cadmium telluride (CdTe) [F-43m, cubic] (under uniaxial tension along [211], all other stress components relaxed) was studied in DFT (r2SCAN), where its energy relative to the unstrained structure at 15% tensile strain equals 92.5 meV atom⁻¹, its energy relative to the unstrained structure at 17.5% tensile strain equals 122.2 meV atom⁻¹, its energy relative to the unstrained structure at 19% tensile strain equals 141.3 meV atom⁻¹, its energy relative to the unstrained structure at 20% tensile strain equals 153.2 meV atom⁻¹, its energy relative to the unstrained structure at 21.2% tensile strain equals 168.4 meV atom⁻¹ and its energy relative to the unstrained structure at 22.5% tensile strain equals 182.8 meV atom⁻¹.
Within DD-r2SCAN, vanadium on the yttrium site in bixbyite yttrium oxide (most stable configuration of each charge state) (remark: the supercell may bias an open shell's anisotropy; not checked against measurements) is found to have a lowest principal elastic dipole moment at charge +1 and EF = Ev (positive sign: defect expands the lattice) of -15.8 eV, a middle principal elastic dipole moment at charge +1, Fermi level at VBM (sign convention: positive expands the crystal) of -14.4 eV and a highest principal component of the elastic dipole tensor, P_max (charge state +1, Fermi level at the valence band maximum, positive for expansion of the host) of -13.7 eV.
Within ωB97X-D3(BJ), the transition state of the gas-phase abstraction Ru(cod)(CO)3 + OH → Ru(cyclo[CH2CH2CHCHCH2CHCHCH])(CO)3 + H2O (doublet path; cod: 1,5-cyclooctadiene) is found to have an absolute value of the imaginary frequency of 1265 cm⁻¹, a Ru–O distance for the extra bond between the two reactants of 2.61 Å, a Mayer bond index of the additional Ru–O bond joining the two reactants of 0.31, a net charge of the first reactant fragment from Hirshfeld population analysis of 0.29 e and an excess of spin-up over spin-down electrons on the first reactant's atoms of 0.80.
Within r2SCAN+rVV10, the reaction O(surface) + Br2(g) → 2 Br(surface) + 1/2 O2(g) on initially bare monoclinic WO3(001), after replacing 1.8 O per nm² by 2 Br each (1.08 nm² cell) (remark: not checked against measurements) is found to have an average reaction energy from zero to this coverage of 0.67 eV.
Within ωB97M-V without VV10//ωB97X-D3(BJ), gaseous BCl2(NC4H8) (name: dichloro(pyrrolidino)borane) is found to have a magnitude of the dipole moment of 3.64 D.
Within DFT-LDA, a 4-layer stack of GaSe in AbbA BccB CbbC BaaB stacking (sites lettered from the bottom, anions in capitals) (remark: not checked against measurements) is found to have a VBM energy with the top-side vacuum level set to zero of -5.369 eV and a conduction band edge with respect to the vacuum level above the slab of -4.164 eV.
Within PBEsol on r2SCAN geometries, vacancy-mediated niobium diffusion in ruthenium monosilicide (RuSi) [Pm-3m, cubic] (on the Si sublattice, in a pair with one Si vacancy) (remark: not checked against measurements; may not be converged with the cell's size) is found to have an impurity–vacancy binding energy (positive if attractive) of 0.32 eV.
The silicon–carbon complex (SiHf–CO) in ordered Hf0.5Zr0.5O2 [Pc, monoclinic] (polar orthorhombic phase, Hf and Zr in alternate (001) planes, charge +1, spin 1/2, on the O site with 2 Hf and 1 Zr at a mean 2.11 Å, about C1 symmetry, nucleus: O with 1 Si at 1.66 Å and 2 Zr at 2.10 to 2.20 Å, 2.76 Å from the atom with the most spin) was studied in hybrid DFT (HSE06), where its site-projected net spin of p character (PAW sphere) equals 0.018 electrons.
Within TASK on r2SCAN geometries, As-site-doped AlAs (F-43m) with 3.4×10²⁰ Te atoms per cm³ (1.56% of that sublattice) (periodic dopants in the neutral charge state, lattice vectors of the r2SCAN-relaxed undoped host, spin-orbit effects omitted) (remark: the same calculation in HSE06 missed its lab check) is found to have a theoretical Eg(charged) − Eg(neutral) for the undoped host with as many extra electrons in jellium of -0.028 eV, an optical effective mass of the undoped host with the same number of electrons added in a jellium background of 0.358 m₀ and an unscreened plasma frequency of the undoped host with the same number of electrons in a jellium background of 1.15 eV.
Within DFT (r2SCAN), cobalt on the aluminum site (CoAl) in aluminum nitride (AlN) (net magnetization 4 μB (q = 0), 3 μB (q = -1)) is found to have a generalised configuration coordinate offset ΔQ between the 0 and -1 charge states of 0.77 amu^½ Å and a maximum atomic displacement between charge states 0 and -1 of 0.09 Å.
Within DFT (r2SCAN), a Ga atom (bonded to 4 O; 3.38 Å from the defect) at an O vacancy with one H 2.5 Å away (charge +1; as H on metal; the missing O was bonded to 3 Ga; the metals nearest to the vacant site are Ga at 1.8 Å, Ga at 2.2 Å, Ga at 2.3 Å, Zn at 2.8 Å and Ga at 3.1 Å) in amorphous oxide with a metal composition of In:Ga:Zn = 1:4:1 (remark: such values missed their lab check; a learned potential made the glass) is found to have a ⁷¹Ga quadrupolar coupling constant C_Q of -13.5 MHz and a η (EFG) of 0.49.
A silver interstitial (Ag(i)) in dimolybdenum carbide (Mo2C) [Pbcn, orthorhombic] was studied in DFT (r2SCAN), where its net Bader charge of silver equals -0.33 e, its atomic magnetic moment of silver equals 0 Bohr magnetons, its V_rel equals 18.8 Å^3, its minimum Ag-C distance equals 2.37 Å and its minimum Ag-Mo distance equals 2.45 Å.